Compound & Space group & Functional & Formation energy [eV per atom] \\
\hline
GaB3As4 & P-3m1 & SevenNet-l3i5 (machine-learned potential) & 0.45 \\